step (CH3)3CNH2* → CH3C(CH2)(CH3)NH2* + H* on DMBD-precovered Ru(0001) (1.3 DMBD/nm²), 1.59 nm² cell, dmbd: 2,3-dimethylbutadiene | harmonic transition-state theory on optB88-vdW//rev-vdW-DF2 (remark: the same calculation in rev-vdW-DF2 missed its lab check on clean surfaces' barriers; any barrier to entering the layer is left out; may be too fast, as any rise to the separated fragments isn't counted) | log10(sr) at 300 °C, with sr the reactive sticking coefficient without blocking by the layer: -0.1
Si0.75Ge0.25(001) channel strained to Si with HfO2/SiO2 as gate dielectric, O atom (bonded to 2 Si at 1.65 to 1.66 Å with an angle of 144°; 3.3 Å from the defect's centre; 2.8 Å into the amorphous SiO2 from the SiO2/HfO2 interface nearest the channel's lower face) at a Si dangling bond (backed by two Ge and one Si) with added S (charge -1; 0.2 Å into the Si0.75Ge0.25 from the Si0.75Ge0.25/SiO2 interface at the channel's lower face) in a stack | r²SCAN ΔSCF on HSE06 geometries (remark: atoms' shifts narrowly missed their lab check; one small model of the interface; the alloy is an ordered stand-in) | O 1s chemical shift relative to the same atom in the absence of the defect: -0.54 eV
hydroxylated monoclinic ZrO2(001) slab carrying 7.5 bridging OH groups per square nanometer, band of the bend of OH bonded to Mo and two Zr (mixed with the bend of OH bonded to two Zr; the higher in wavenumber of 2 such; one mode per cell) at the reacting site after the step O-H* + MoO2Cl2 → O-MoO2Cl* + HCl, 1.1 nm² surface cell | rev-vdW-DF2 (remark: not checked against measurements; the product may have lower forms) | surface-normal component of the infrared intensity per cell: 36 km/mol
SiO2 on Si0.5Ge0.5(001) strained to Si, Si dangling bond (backed by two Si and one Ge, a centre of the Pb family) near the interface, 0.9 Å into the Si0.5Ge0.5 from interface 1, total charge 0, reaction: Si-F + H2O → Si-OH + HF | r²SCAN + harmonic transition-state theory (remark: one path at one site in one model; only H's modes are counted, with one too many at the saddle; no tunnelling; not checked against measurements) | kinetic isotope effect on the reverse rate constant, kH/kD, at 125 °C: 1.7 | kinetic isotope effect on the reverse rate constant, kH/kD, at 400 °C: 1.4
α-As2Se3, Ar interstitial | DD-RSH-CAM (remark: the guest may have taken a host atom's site) | r_min(Ar–Se), charge state q = +2: 3.28 Å
oxygen-vacancy–chlorine complex near the interface of amorphous-HfO2-capped monolayer WS2, depth in a-HfO2 = 1.1 Å, relative to interface 1 | HSE06+D3(BJ) (remark: one site in one model; the defect moves or rebonds away from this site; a lower structure may be missing; not checked against measurements) | energy of the passivation reaction with Cl2 molecules as the atom reservoir, Fermi level at the mid-gap of monolayer WS2, exothermic < 0: -1.41 eV | passivation reaction energy (negative if exothermic) from HCl, releasing 1/2 H2 (Fermi level at mid-gap of monolayer WS2): -0.44 eV
[Ca(C2H5O7P2)(H2O)6]⁻ anion in water, distorted capped trigonal prismatic, singlet, ligand bound by 1 phosphoryl O, protonated at alcohol O and phosphoryl O; ligand, in any protonation state: 1-hydroxyethane-1,1-diphosphonate | B3LYP-D4/C-PCM with no outer waters | max. harmonic vib. freq.: 3854 cm⁻¹
adsorbed H atom on the Al-terminated Al3Ta(110) surface precovered with 17.9 Ta atoms/nm², supercell area of 1.4 nm² | rev-vdW-DF2 (remark: this method missed its lab check on clean surfaces) | formation energy with H2(g) as the reference state: -1.12 eV | E_ads − E_ads(clean surface), positive if weaker: -1.18 eV
amorphous In-Zn mixed oxide with a molar In-to-Zn ratio of 1:1, In atom (bonded to 5 O; 2.76 Å from the defect) at interstitial H (charge +1; as a hydroxyl; nearest metals Zn at 2.3 Å, Zn at 2.3 Å, Zn at 2.6 Å, In at 2.6 Å and In at 2.8 Å) | LAK on r²SCAN geometries (remark: such values missed their lab check, which had only other elements; a learned potential made the glass) | ¹¹⁵In NMR quadrupolar coupling parameter C_Q: -153 MHz
a 4-atom Pd cluster on bare cubic TaN(100), distorted, lowest form found, unreacted with the surface | RPBE (remark: the same calculation in r2SCAN+rVV10 missed its lab check; a soft, vacancy-free slab, unlike the real crystal) | energy gain per atom on clustering of isolated adatoms (positive if clustering is favorable): 0.31 eV | E_(N−1) + E1 − EN (adsorbed clusters and isolated adatom): 0.52 eV | per-atom atomization energy of the supported cluster, to free atoms and the bare surface: 2.71 eV | energy required to break up into separate 2- and 2-atom clusters on the surface: 0.49 eV
Au in Fm-3m, No. 225, C at a vacancy trap site, C adjacent to 5 Au | r²SCAN | lowest of the three local vibrational mode energies of C (host atoms fixed): 55 meV | second-lowest of the three local vibrational mode energies of C (host atoms fixed): 55 meV | highest vibrational mode energy ħω of C (host atoms fixed): 57 meV
ZrSiO4 in I4_1/amd, No. 141, substitutional N impurity at the O site, overall spin moment 1 μB when the defect charge is +2, 0 μB when it is +1, metastable arrangement when it is +1 | HISS (remark: one charge is never the lowest (negative U); the same atoms are lower as another defect; such barriers missed their lab check, and real ones can be far lower) | classical activation energy for hole capture at charge +1, from the CC diagram: 0.12 eV | Marcus barrier for hole capture in charge state +1: 0.10 eV
interstitial O near the interface of amorphous Hf0.5Zr0.5O2 on amorphous SiO2, 4.0 Å into the amorphous Hf0.5Zr0.5O2 from interface 1, bonded to 3 Hf + 1 O at charge +2, bonded to 1 Hf + 1 Si at charge -2 | HISS (remark: one site in one model; shallow levels aren't counted; includes a wider rearrangement of the stack; a charge that is stable in HSE06 wasn't tried in r2SCAN; the defect moves or rebonds away from this site; its depth differs with its charge) | equilibrium charge state for EF = E_VBM of a-Hf0.5Zr0.5O2: 2 e | stable charge state at the CBM of amorphous Hf0.5Zr0.5O2: -2 e
HfF4(100), ligand transfer F* + BCl3 → Cl* + BFCl2, which hands Cl to a top Hf atom (originally bonded to 6 F; already with 1 Cl in place of as many F), 1.52 nm² cell | RPBE//r²SCAN+rVV10 (remark: r2SCAN+rVV10 missed its lab check on barriers; no saddle was found) | activation barrier relative to the adsorbed state: -0.41 eV
cleavage of the Ta–O bond by HF in water for the TaO(OH)2-OTaO(OH)2 cluster model of Ta2O5, plus 6 explicit H2O, etchant conc. 1 M, route beginning with attachment of the incoming group to the metal | ωB97M-V/SMD//B3LYP-D4 (remark: this method missed its lab check; includes the metal's uptake of water; the metal may hold too few waters; forms with a further bridge, which can be much lower, were left out) | relative Gibbs energy of the post-reaction complex (25 °C, separated reactants as zero): -107.1 kJ mol⁻¹
gaseous BClI2, name: chlorodiiodoborane | G0W0@ωB97X-D3(BJ)//ωB97X-D3(BJ) | binding energy of occupied level 1 counted down from the HOMO, degenerate levels counted once: 9.7 eV | binding energy of occupied level 2 counted down from the HOMO, degenerate levels counted once: 10.1 eV | binding energy of occupied level 3 counted down from the HOMO, degenerate levels counted once: 10.6 eV | binding energy of occupied level 4 counted down from the HOMO, degenerate levels counted once: 10.9 eV | binding energy of occupied level 5 counted down from the HOMO, degenerate levels counted once: 11.3 eV | binding energy of occupied level 6 counted down from the HOMO, degenerate levels counted once: 13.4 eV
amorphous SiO2 with 4.1 Si-CH3 per nm², one impact of a neutral 5 eV H atom, incident along the normal, aimed at a point 0.1 Å from the highest Si atom, on a line that passes 1.28 Å from H 1.7 Å above the top and 1.40 Å from C 0.8 Å above the top, slab at 0 K | r²SCAN molecular dynamics (remark: not checked against measurements; one trajectory, not a mean; a learned potential made the glass) | reflected H kinetic energy: 4.45 eV | E_f/Ei of the scattered H: 89.0 % | H reflection angle (from the surface normal): 43 deg | θ_scat of reflected H (measured from the incident direction): 137 deg
gas-phase OA reaction Rh(hfac)(CO)2 + SiH2Cl2 ⟶ RhH(SiHCl2)(hfac)(CO)2, hfac: hexafluoroacetylacetonate | ωB97X-D3(BJ) | ΔS of reaction at 1 bar and 298 K: -169.1 J/(mol K) | ΔZPE of reaction: 1.9 kJ mol⁻¹
orthorhombic Hf0.5Zr0.5O2 capacitor with W(001) electrodes and 6.0 excess oxygen atoms per nm², O atom (bonded to 1 W at 2.00 Å and 2 Zr at 2.09 to 2.12 Å; 3.4 Å from the defect's centre; 2.1 Å into the orthorhombic Hf0.5Zr0.5O2 from the electrode's outer plane that the polarization points towards) at C on O's site (in the electrode's outer plane that the polarization points towards) in a stack | LAK ΔSCF on r²SCAN geometries (remark: atoms' shifts narrowly missed their lab check; one small model of the interface; the stack has a lower, rebuilt form; atoms move off their sites; the shift's zero is unsure by a few tenths of an eV) | O 1s core-level binding energy shift, referenced to the mean line 3 to 5.5 Å from the metal in orthorhombic Hf0.5Zr0.5O2 without the defect: 0.05 eV
clean Si(001)-2×1, reaction GeH3C4H9(g) → GeH2C4H9* + H* (dissociative adsorption) at facing atoms of two dimer rows (bare Si and bare Si), 2.36 nm² cell | r²SCAN+rVV10 | ΔZPE_ads before reaction: 0.00 eV | change in zero-point energy from the separated reactants to the product: 0.03 eV
reaction SiH3N(CH3)2* → N(CH3)2* + SiH3* on Si-terminated tetragonal WSi2(112) precovered with 4.0 N(CH3)2 per nm², supercell area of 1.24 nm² | harmonic transition-state theory on r²SCAN+rVV10//rev-vdW-DF2 (remark: the same calculation in rev-vdW-DF2 missed its lab check on clean surfaces' barriers; only an estimate, as no saddle converged; may be too fast, as any rise to the separated fragments isn't counted) | log₁₀ of the forward rate constant kf (s⁻¹) at 200 °C: -6.4 | log₁₀ of the forward rate constant kf (s⁻¹) at 300 °C: -3.5 | log₁₀ of the forward rate constant kf (s⁻¹) at 400 °C: -1.5 | log10(sr) at 300 °C, with sr the reactive sticking coefficient without blocking by the layer: -16.7
amorphous Ga2O3, O atom (bonded to 3 Ga; 2.38 Å from the defect) at interstitial H (charge -1; as H on metal; nearest metals Ga at 1.5 Å, Ga at 2.2 Å, Ga at 2.7 Å, Ga at 2.8 Å and Ga at 2.9 Å) | r²SCAN (remark: such values missed their lab check; a learned potential made the glass; usually not the lowest form at this charge) | C_Q(¹⁷O): 6.33 MHz | EFG asymmetry parameter η: 0.61
adsorbed Hf monomer on the clean (0001) surface of beta-Si3N4 | GGA-PBEsol (remark: the same calculation in r2SCAN+rVV10 missed its lab check on barriers; the adatom is metastable, as it's lower once it enters or rearranges the surface; it may sink or react before it hops; the surface is metastable, as it has a lower form) | activation energy for adatom hopping along the easiest direction: 2.743 eV
baddeleyite-type HfO2, substitutional Nb impurity at the Hf site paired with a substitutional La impurity at the Hf site, ground-state structure at each charge state q | HSE (remark: not checked against measurements) | Ω_rel for q = -1 with EF at the valence-band maximum: 11.9 Å^3 | relaxation volume (charge state -1, electron reservoir at the CBM): 11.9 Å^3
reactant complex of the gas-phase ligand exchange Cu(acac)2 + SiH(CH3)3 → CuH(acac) + Si(CH3)3(OC(CH3)(CHC(CH3)(O))), doublet; acac: acetylacetonate | ωB97X-D3(BJ) | ΔS(298 K, 1 bar) relative to separated reactants: -150.1 J/(mol K) | Hirshfeld partial charge summed over the first reactant's atoms: 0.03 e | excess of spin-up over spin-down electrons on the first reactant's atoms: 1.01
Si44O66 model of amorphous SiOₓ with x = 1.5, one HF molecule | transition-state theory on rev-vdW-DF2 on r²SCAN+rVV10 geometries (remark: not checked against measurements; the glass is a bond-switching model; uncertain by an order of magnitude or more; a real film may be far more permeable; in some cells a lower path may be missing) | common logarithm of the infinite-dilution permeability in mol m⁻¹ s⁻¹ Pa⁻¹ at T = 200 °C (median of 5 supercells): -18.0 | common logarithm of the infinite-dilution permeability in mol m⁻¹ s⁻¹ Pa⁻¹ at T = 400 °C (median of 5 supercells): -17.1 | common logarithm of the infinite-dilution permeability in mol m⁻¹ s⁻¹ Pa⁻¹ at T = 900 °C (median of 5 supercells): -16.2
amorphous In-Zn mixed oxide with a molar In-to-Zn ratio of 2:1, O atom (bonded to 2 In and 2 Zn; 3.85 Å from the defect) at interstitial H (charge +1; as a hydroxyl; nearest metals Zn at 2.4 Å, In at 2.6 Å, In at 2.7 Å, In at 2.7 Å and Zn at 3.0 Å) | HSE06 on r²SCAN geometries (remark: such values missed their lab check; a learned potential made the glass; includes a lasting rearrangement of the glass) | C_Q(¹⁷O): -3.39 MHz
TaC in Fm-3m, I migration by the interstitial mechanism, at rest I takes a site of C and pushes that atom out, at the highest saddle for diffusion in three dimensions, I next to 4 C and 4 Ta | r²SCAN | energy ħω of the lower of the two I modes transverse to the diffusion path (frozen lattice): 35 meV | energy ħω of the higher of the two I modes transverse to the diffusion path (frozen lattice): 35 meV
GaSb (F-43m) with Be on 6.25% of the Ga sites (1.1×10²¹ cm⁻³), periodic array of neutral dopants, at the undoped r2SCAN+rVV10 lattice, no spin-orbit coupling | HSE06 on r²SCAN geometries (remark: not checked against measurements) | cell volume times rms matrix element of the dopant potential between valence states separated by 0.73 Å⁻¹ and lying 0.32 eV from the band edge: 15 eV Å³
wet chemical oxidation of the Si-Si bond in silicon (cluster model SiH(OH)2-SiH3) by aqueous ClO⁻, 1 M etchant plus 3 more explicit water molecules, one-step oxidation channel, not the lowest channel identified | LC-ωPBE-D3(BJ)/SMD//B3LYP-D4 (remark: this method missed its lab check; rough, as a constrained structure stands in for a saddle; only the oxidant's O transfer was searched, and its Cl transfer may be much faster) | maximum Gibbs energy rise from the reactants or any minimum to a later transition state at 25 °C: 48.0 kJ mol⁻¹
Ga-substituted polar orthorhombic ZrO2 with Ga on 6.25% of cation sites and 1.56% of the O sites vacant to compensate it, (001)-oriented film at +2% epitaxial strain, biaxial, one Zr30Ga2O63 special quasirandom structure, uniform switching through the Pbcm phase, oxygen ions passing through the cation planes | r²SCAN (remark: not checked against measurements) | ferroelectric switching barrier: 169.9 meV per formula unit | relative energy of the reversed state (initial state = 0, dopants not redistributed): 8.0 meV per formula unit | ferroelectric polarization Ps along c, half of the total reversal 2P_s: 76.9 μC/cm2
Mo–N bond-breaking step in wet etching of surface-oxidized molybdenum nitride by aqueous HF with H3O⁺ (MoO2(OH)-NHMoO2OH cluster), reactants plus 3 explicit H2O, preformed etchant complex conc. 1 M, incoming group attaches to the metal first | r²SCAN-D4/SMD//B3LYP-D4 (remark: this method missed its lab check; includes the metal's uptake of water; the metal may hold too few waters; forms with a further bridge, which can be much lower, were left out) | ΔG(separated reactants → reactant complex) at 25 °C: 0.2 kJ mol⁻¹ | ΔG_TS1 referenced to the separate reactants (Mo–F bond making and H transfer, T = 25 °C): 11.8 kJ mol⁻¹ | relative free energy of the pre-cleavage intermediate carrying a new non-aqua ligand on the metal (25 °C, sum of isolated reactants set to zero): -37.1 kJ mol⁻¹ | Gibbs free energy change ΔG on going from the separated reactants to the second TS (Mo–N scission) at 25 °C: -9.8 kJ mol⁻¹ | relative Gibbs energy of the post-reaction complex (25 °C, separated reactants as zero): -98.9 kJ mol⁻¹